With r2SCAN+rVV10, we obtain for the band of the O-H stretch of weakly hydrogen-bonded OH bonded to Si (3 modes per cell) at the reacting site before the step O-H* + Hf(OMe)4 → O-Hf(OMe)3* + MeOH on low-cristobalite SiO2(101) (single-silanol coverage: 4.9 nm⁻²) (1.6 nm² cell) (remark: such values missed their lab check in r2SCAN+rVV10) an intensity-weighted mean harmonic frequency of 3696 cm⁻¹ and a harmonic band position after H → D exchange of 2692 cm⁻¹.
With PBEsol at r2SCAN's lattice, we obtain for the C_O–Zr_Al complex in α-aluminium oxide (charge -1, C1 symmetry, local vibrational mode: the 2nd highest of 2) (remark: its lab check passed, but had no case like this; may lie within the host's longitudinal optical band) a harmonic frequency ω of 903 cm⁻¹.
Calculations on the band of the O-H stretch of weakly hydrogen-bonded OH bonded to Hf (the lower in wavenumber of 2 such; one mode per cell) at the reacting site after the step O-H* + HfI4 → O-HfI3* + HI on hydroxylated (-111) surface of monoclinic HfO2 with 2.3 terminal OH/nm² and 2.3 bridging OH/nm² (1.3 nm² cell) with rev-vdW-DF2 (remark: such values missed their lab check in r2SCAN+rVV10; the product may have lower forms) yield a harmonic frequency ω of 3542 cm⁻¹.
Calculations on the band of the umbrella of CH3 bonded to Si (one mode per cell) at the reacting site after the step SiH3CH3(g) → SiH2CH3* + H* (at an adatom and the nearest rest atom (bare Si and bare Si)) on clean Si(111)-2×2 with adatoms (1.5 nm² cell) with PBEsol (remark: the product may have lower forms) yield a harmonic frequency ω of 1205 cm⁻¹.
With r2SCAN+rVV10, we obtain for the band of the Si-H stretch of SiH bonded to three C (5 modes per cell) at the reacting site before the step Si-H* + MoO2Cl2 → Si-MoO2Cl* + HCl on (0001)-oriented SiC (4H polytype) with one hydrogen atom bonded to each uppermost silicon atom (1.0 nm² cell) an intensity-weighted mean harmonic frequency of 2189 cm⁻¹, an anharmonic vibrational frequency in the Morse approximation of 2113 cm⁻¹ and a harmonic band position after H → D exchange of 1575 cm⁻¹.
Calculations on the band of the bend of NH bonded to three Al (the 2nd highest in wavenumber of 3 such; one mode per cell) at the reacting site after the step N-H* + HfCl4 → N-HfCl3* + HCl on (10-10) surface of AlN with one NH2 group bonded to each outermost aluminum and one hydrogen atom to each outermost nitrogen (0.9 nm² cell) with rev-vdW-DF2 (remark: the product may have lower forms) yield a harmonic frequency ω of 999 cm⁻¹.
With PBEsol, we obtain for a B_Ge center in alpha-germanium (at the measured lattice, charge -1, Td symmetry, local vibrational mode: the only one, 3-fold degenerate) an ω_harm (64-site cell, 1 k-point) of 546 cm⁻¹.
With ωB97X-D3(BJ), we obtain for gaseous AsH3 (name: arsine) a harmonic wave number ν̃ of vibration 1 of 6 in order of increasing energy of 941 cm⁻¹, a harmonic wave number ν̃ of vibration 2 of 6 in order of increasing energy of 1040 cm⁻¹, a harmonic wave number ν̃ of vibration 3 of 6 in order of increasing energy of 1040 cm⁻¹, a harmonic wave number ν̃ of vibration 4 of 6 in order of increasing energy of 2260 cm⁻¹, a harmonic wave number ν̃ of vibration 5 of 6 in order of increasing energy of 2269 cm⁻¹ and a harmonic wave number ν̃ of vibration 6 of 6 in order of increasing energy of 2269 cm⁻¹.
Calculations on the band of the rock of CH3 bonded to C (the lower in wavenumber of 2 such; 2 modes per cell) at the reacting site after the step N-H* + Hf(MeCp)2Me(OMe) → N-Hf(MeCp)2(OMe)* + CH4 on (0001) face of beta-Si3N4 carrying 6.0 NH2 sites and 6.0 NH sites per nm² (1.5 nm² cell) with rev-vdW-DF2 (remark: such values missed their lab check in r2SCAN+rVV10; the product may have lower forms) yield an intensity-weighted mean harmonic frequency of 962 cm⁻¹.